With r²SCAN, we obtain for Ti_i in amorphous AlN (charge +1 e, most stable site in each amorphous cell, cell-averaged) (remark: a learned potential made the glass; an electronic state is unsure) a Ti Bader charge of 1.67 e and a N↑ − N↓ of 1 Bohr magnetons. With ωB97M-V/C-PCM//B3LYP-D4, we obtain for the aqueous oxidation of the Si-Si bond of Si(OH)3-SiH2PH2 (a cluster model of phosphorus-doped silicon) by peracetic acid (extra explicit H2O: 3, etchant: 1 mol/L, reaction type: multistep oxidation) (remark: this method missed its lab check) a complexation free energy at 25 °C (reactant complex minus separated reactants) of 19.3 kJ/mol, a Gibbs free energy of the first transition state (Si-O bond formation and H transfer) relative to the separated reactants at 25 °C of 83.2 kJ/mol, a Gibbs energy change from the separated reactants to the first intermediate (adduct) at 25 °C of 64.8 kJ/mol, a Gibbs free energy of the second intermediate (adduct) relative to the separated reactants at 25 °C of 47.6 kJ/mol, a Gibbs energy of the third transition state relative to the separated reactants (Si-O forming, Si-Si breaking, O-O breaking and H transfer, 25 °C) of 74.5 kJ/mol and a Gibbs energy ΔG of the post-reactive complex relative to the reactants at infinite separation (25 °C) of -539.2 kJ/mol. Calculations on Ru self-diffusion along the coincidence interface of Ru(0001) with bcc Ta(110) (CSL-type match of 6:5 surface cells, in-plane rotation 19.5°, Ta strain 0.2% and -1.8%) with RPBE (remark: the same calculation in r2SCAN missed its lab check; an idealized interface; may depend on the cell's width) yield a formation energy of the Ru self-interstitial atom (SIA) of 2.59 eV. With TASK, we obtain for extra H atom at an interstitial site near the amorphous La2O3/amorphous SiO2 interface (within amorphous SiO2, 3.5 Å off interface 2, attached to 1 O in charge state q = +1, to 1 Si in charge state q = -1) (remark: one site in one model; shallow levels aren't counted; includes a wider rearrangement of the stack; its depth differs with its charge) an equilibrium charge state for EF = E_VBM of a-La2O3 of 1 e and an equilibrium charge state at EF = EC in a-La2O3 of -1 e. With r2SCAN+rVV10, we obtain for a shorted capacitor of tetragonal (P4mm) KNbO3 (001) between Rh-ended RhAl(001) electrodes (16 cation planes thick, ending in NbO2 below and KO above, CsCl-type RhAl strained to fit the film, abrupt single-domain model, polarized toward the top interface, planes counted from the interface that the polarization points away from) (remark: not checked against measurements; the electrode is strained by up to 5.6%) a local density of states at the Fermi energy in cation plane 13 of 0.030 per eV per cation, a local density of states at the Fermi energy in cation plane 14 of 0.0019 per eV per cation, a local density of states at the Fermi energy in cation plane 15 of 0.26 per eV per cation and a local density of states at the Fermi energy in cation plane 16 of 0.073 per eV per cation. With PBEsol ΔSCF on r2SCAN+rVV10 geometries, we obtain for a surface Pt atom (bonded to H and 9 Pt; 0.2 Å above the adsorbate-free surface's top heavy atom) beside reacted HCl (split into Cl (on Pt) and H (on Pt)) on clean Pt(111) surface (at a coverage of 0.94/nm²) (remark: other products may be lower) an EB(Pt 4f7/2) (EF = 0, calibrated to one experimental line) of 71.52 eV and a Pt 4f7/2 chemical shift referenced to the substrate's own Pt 4f7/2 line of 0.46 eV. With r2SCAN+rVV10, we obtain for polar orthorhombic (Pca21) ZrO2 with Be on 3.12% of the cation sites and compensating vacancies on 1.56% of the O sites ((111) film at 0% biaxial strain, one quasi-random Zr31BeO63 cell, uniform polarization reversal through the tetragonal structure) (remark: not checked against measurements) a ferroelectric switching energy barrier of 22.8 meV per formula unit, an end-point energy difference of the switching path (final minus initial) at fixed dopant arrangement of 4.8 meV per formula unit, a Ps = ΔP/2 along the c axis of 49.3 μC/cm² and a Ps (⊥ film plane) of 28.8 μC/cm². With r2SCAN on r2SCAN+rVV10 geometries, we obtain for the reaction Hf-O + NH3 → Hf-NH2 + H-O of one molecule with one Hf-O bond in amorphous Hf2Si2O5N2 (at one 2.24 Å bond picked for a low transition state, with the attacked Hf bonded to 6 O, and the leaving O to 1 Si and 2 Hf at angles of 98° and 142° to the bond) (remark: barely checked against measurements; a learned potential made the glass; other bonds change too; probably about 0.2 eV too low, to judge by coupled cluster on molecules; the search is unsure in glasses with a metal; includes a lasting rearrangement of the glass) an E(TS) − E(free molecule) − E(empty glass) of 0.00 eV.